Computed values

LaN2V (space group P3121) by HSE (remark: doubtful: it includes the strain energy of another functional's geometry) => energy of formation -1.26 eV/atom
Bi3InSe6 (space group P21/m) by r²SCAN => energy of formation -0.42 eV/atom
Zr2PdH2 (space group I4/mmm) by r2SCAN+D3(BJ)-ATM => energy of formation -0.61 eV/atom
Ca3Ga2P4 (space group C2/c) by GGA-PBEsol => energy of formation -0.90 eV/atom
ordered Cs0.4Na0.6Br (space group C2/m) by HSE => energy of formation -1.82 eV/atom
Al3Ge2MnY3 (space group P-62m) by GGA-PBEsol => energy of formation -0.68 eV/atom
DyAu2Al2 (space group P4/nmm) by r²SCAN => energy of formation -0.77 eV/atom
O11SrTa4 (space group P6322) by r²SCAN => energy of formation -3.22 eV/atom
Cd3SeTe4Zn2 (space group I-4m2) by BEEF-vdW (remark: doubtful: it includes the strain energy of another functional's geometry) => energy of formation -0.46 eV/atom
AsB3Ga2InSb5 (space group Pmm2) by GGA-PBEsol => energy of formation 0.30 eV/atom
Al2GaNi4Y (space group R-3m) by MACE-MPA-0 (machine-learned potential) => energy of formation -0.52 eV/atom
NaBH3 (space group P-1) by TM (remark: doubtful: it includes the strain energy of another functional's geometry) => energy of formation -0.34 eV/atom
AsSe5Zr4 (space group C2/m) by HSE (remark: doubtful: it includes the strain energy of another functional's geometry) => energy of formation -1.48 eV/atom
Ga6MoNbZr8 (space group I-42m) by BLYP (remark: doubtful: it includes the strain energy of another functional's geometry) => energy of formation -0.39 eV/atom
CoCuNi (space group P4mm) by GGA-PBEsol => energy of formation 0.09 eV/atom
C2Hf3N3Zr2 (space group I4mm) by GGA-PBEsol => energy of formation -1.58 eV/atom